initially pristine α-Al2O3(0001) after substitution of 2 Br for each of 5.1 O atoms per nm², 1.37 nm² cell by r2SCAN+rVV10 (remark: a rebuilt layer, which a real surface needn't reach; from a provisional projection) -> mean Br-Al ICOHP for added Br bonded to 1 Al -6.93 eV, ICOBI-derived mean bond order of Br–Al bonds formed by added Br having 1 Al in the first coordination shell 0.94